First-principles data

Task: estimate the DFT-PBE result for IrCo4 (space group I4/mmm) (remark: doubtful: it includes the strain energy of another functional's geometry).
Answer: enthalpy of formation 0.1 eV/atom